Calculated properties

Formula & Space group & Case & Theory & Remark & Formation energy E_f [eV] \\
\hline
Cd8S7Se & R3m & neutral interstitial sulfur (S_i), 48-atom cell, μi = μi(pure element) & r2SCAN & - & 1.7 \\
Zn7Cu4La3 & C2/m & neutral missing copper atom (v_Cu) (9-fold site), 28-atom cell, μi = μi(pure element) & PBEsol & doubtful: it relaxed to a cell whose proportions differ from the given one's by over 8% & 0.7 \\
GaInPAs & P-4m2 & neutral arsenic-on-phosphorus antisite defect (As_P) (next to 4 Ga), 32-atom cell, μi = μi(pure element) & vdW-DF-cx & doubtful: it includes the strain energy of another functional's geometry & 0.1 \\
Zn6S3SeTe2 & Cm & neutral missing zinc atom (v_Zn) (site 6 of 6), 24-atom cell, μi = μi(pure element) & PET-OMat-S (machine-learned potential) & - & 2.4 \\
Y2MnIr4Si3 & P-4m2 & neutral Y vacancy, 30-atom cell, from the pure elements & PET-OMat-S (machine-learned potential) & not the ground state & 4.2 \\
Al6TaTi5 & Cmmm & neutral missing titanium atom (v_Ti) (next to 8 Al, 1 Ta and 3 Ti), 36-atom cell, μi = μi(pure element) & LDA & doubtful: it includes the strain energy of another functional's geometry & 2.3 \\
Zn2CuPt2Ti2Mg & P-4m2 & neutral missing platinum atom (v_Pt) (8-fold site), 32-atom cell, μi = μi(pure element) & BEEF-vdW & doubtful: it includes the strain energy of another functional's geometry & 2.9 \\
Ge7Si7C2 & Cm & neutral interstitial silicon (Si_i), 32-atom cell, μi = μi(pure element) & optB88-vdW & doubtful: it includes the strain energy of another functional's geometry & 1.7 \\
SnGeTe2 & Fdd2 & neutral tin-on-germanium antisite defect (Sn_Ge), 32-atom cell, μi = μi(pure element) & r2SCAN & - & -0.5 \\
GaIn7Te3Se5 & P3m1 & neutral missing indium atom (v_In) (site 2 of 7), 48-atom cell, μi = μi(pure element) & LDA & doubtful: it includes the strain energy of another functional's geometry & 1.9 \\
Ga6AlN3P4 & R3m & neutral N-on-P antisite (site 2 of 4), 56-atom cell, from the pure elements & r2SCAN+D4 & - & -0.1 \\
Ti6Ir7Al16 & Fm-3m & neutral Ir vacancy (site 2 of 2), 29-atom cell, from the pure elements & PBEsol & - & 3.4 \\
Nb2LiNaSe4 & P-3m1 & neutral missing sodium atom (v_Na), 32-atom cell, μi = μi(pure element) & r2SCAN & - & 1.2 \\
Nb15Ti & Pm-3m & neutral missing niobium atom (v_Nb) (site 1 of 4), 32-atom supercell, Ti-rich conditions & PBEsol & - & 2.6 \\
Ta2NbWRu2 & Cmmm & neutral Ta vacancy, 24-atom cell, from the pure elements & r2SCAN+SOC & - & 2.7 \\
Al4GaSb5 & I-4 & neutral gallium-on-aluminum antisite defect (Ga_Al), 30-atom cell, μi = μi(pure element) & PET-OMat-S (machine-learned potential) & - & 0.0 \\
CuAgPS4 & I-4 & neutral missing silver atom (v_Ag), 35-atom cell, μi = μi(pure element) & LDA & doubtful: it includes the strain energy of another functional's geometry & 1.2 \\
VCr3InTe8 & R3m & neutral missing tellurium atom (Va_Te) (next to 3 Cr), 26-atom cell, μi = μi(pure element) & MACE-MPA-0 (machine-learned potential) & - & 1.7 \\
GaIn2Ag9 & P4/mmm & neutral silver-on-indium antisite defect (Ag_In), 24-atom cell, μi = μi(pure element) & r2SCAN & - & 0.0 \\
Mg3HfPd4 & P4/mmm & neutral Hf vacancy, 32-atom cell, from the pure elements & PET-MAD-S 1.6 (machine-learned potential) & - & 2.1 \\
AlCuPt2 & I4/mmm & neutral platinum-on-copper antisite defect (Pt_Cu), 32-atom cell, μi = μi(pure element) & MACE-MPA-0 (machine-learned potential) & - & 0.4 \\
Hf2Zr3N4 & P-3m1 & neutral Zr vacancy (6-fold site), 36-atom cell, from the pure elements & PBEsol & - & 2.8 \\
Sn5Cd4GeO16 & P-1 & neutral missing oxygen atom (v_O) (site 5 of 8), 26-atom cell, μi = μi(pure element) & r2SCAN & - & 3.1 \\
La2PdCu3Al4 & P-4m2 & neutral Cu vacancy (4-fold site), 40-atom cell, from the pure elements & PET-OMat-S (machine-learned potential) & - & 0.7 \\